First-principles data

Q: What does SevenNet-0 (machine-learned potential) give for Cd_Ti in B2 RuTi (1/16 substitution)?
A: The substitution energy is 1.79 eV.

Task: estimate the DFT-PBEsol result for P_Si (next to 4 Ge) in orthorhombic ordered Si0.5Ge0.375Sn0.125 [Pmm2] (12.5% phosphorus-substituted, +4.5% equibiaxial strain in (010) ∥ cubic {110}).
Answer: lattice constant a 4.187 Å, lattice constant b 7.866 Å, lattice constant c 5.907 Å, mean distance from the doped site to its 4 nearest neighbours 2.506 Å and change in volume per atom -0.041 %

Task: estimate the r²SCAN+rVV10 result for Ge_Mg in zincblende MgSe (1/27 substitution).
Answer: substitution energy 3.46 eV

Q: What does DFT-r2SCAN give for Bi_Sb in hexagonal NiLaSb [P63/mmc] (1/8 substitution)?
A: The substitution energy is 0.81 eV.

Task: estimate the MACE-MPA-0 (machine-learned potential) result for Co_Si (site 4 of 10) in trigonal ordered Sn0.125Ge0.25Si0.625 [P3m1] (1/30 substitution).
Answer: substitution energy 1.17 eV

Task: estimate the Stillinger-Weber (force field) result for tetragonal ordered HgS0.5Se0.5 [I-42d].
Answer: bulk modulus 59 GPa

Q: What does DFT-r2SCAN give for v_Ti× in tetragonal AlFe2Ti [P4/mmm] (simulation box of 32 atoms) (remark: doubtful)?
A: The mean outward shift of the defect site's first shell of neighbours is -0.259 Å and the largest shift of a host atom is 0.260 Å.

Q: What does DFT-PBEsol give for Ba_Ca in hexagonal ordered Sr0.5Ca0.5Pd2Sn [P-6m2] (1/4 substitution)?
A: The substitution energy is 0.56 eV.